DFT results

Q: What does r²SCAN give for cubic CrCoIrAl [F$\bar{4}$3m]?
A: The real part of the dielectric function at 633 nm is 19 and the imaginary part of the dielectric function at 633 nm is 17.

Q: What does r²SCAN give for Y2PdCu3 [Pmm2]?
A: The L* is 78, the CIELAB a* is 13, the CIE b* is 5 and the C* (CIELAB color) is 14.